transition-state theory on rev-vdW-DF2//r²SCAN+rVV10 gives the reaction MoCl5 → MoCl4* + Cl* at a full inhibitor layer of pyridine (bound by pyridine → C5H4N* + ½ H2; 5.2 per nm²), less one molecule per cell, on bare TaN(100) (cubic, distorted) (1.54 nm² cell, gas at 10 Pa) (remark: not checked against measurements; each molecule is taken to wait as the bound ion; from a constrained structure, not a true saddle; the adsorbed precursor is ionized, so this holds only at about one per cell; the ideal slab's distortion is peculiar to this cell; the top may be a constrained point on the way into the layer; with estimated vibrations) an E_a(from adsorbed state, 400 °C) in the Arrhenius rate law of 0.30 eV and a decadic logarithm of the rate coefficient in s⁻¹ for reaction out of the adsorbed state at 400 °C of 9.9. rev-vdW-DF2//r²SCAN+rVV10 gives tetrakis(dimethylamido)hafnium adsorbed on a full inhibitor layer of 1-octanethiol (bound by OctSH → C8H17S* + ½ H2; 5.7 per nm²), less one molecule per cell, on clean ruthenium (0001) surface (1.57 nm² cell) (remark: not checked against measurements; the reference layer relaxed to a lower form) a molecular ΔE_ads (negative for binding) of -0.55 eV.